DFT results

## Nb_4 on clean TaC(100), prior to any reaction with the substrate
RPBE results
remark: the same calculation in r2SCAN+rVV10 missed its lab check
energy difference between heaped or upright and flat-lying structures (former minus latter): 2.91 eV

## Si-site Al complexed with H in the vicinity of the Si(001)–SiO2 interface, distance from interface 1 into the Si: 3.6 Å
HSE06 results
remark: one site in one model; one charge is only metastable; the passivant doesn't stay bonded at the defect; this method missed its lab check
(0/-2) charge transition level above the Si VBM: 1.53 eV